| formula | system | theory | remark | ¹⁷O C_Q [MHz] | electric field gradient asymmetry parameter |
|---|---|---|---|---|---|
| amorphous InGaZnO4 of low density (5.24 g/cm³) | O atom (neighbours Ga at 1.84 Å (which has 4 O), Ga at 1.88 Å (4 O), In at 2.24 Å (6 O); 3.07 Å from the defect) at an O vacancy holding one H (charge -1; as H on metal; the missing O was bonded to 1 In and 2 Zn; nearest metals Zn at 1.9 Å, In at 2.4 Å, Zn at 2.8 Å, Ga at 3.2 Å and Ga at 3.4 Å) | HSE06 on r2SCAN geometries | such values missed their lab check; a learned potential made the glass; metals trap two of the electrons, and in HSE06 such forms are almost never as stable as charge +1 | 4.57 | 0.89 |